C54 titanium disilicide in #70, P = 8 GPa by DFT-PBEsol → maximum distance from Ti to its first-shell neighbors 2.699 Å, volume strain εV -4.663 %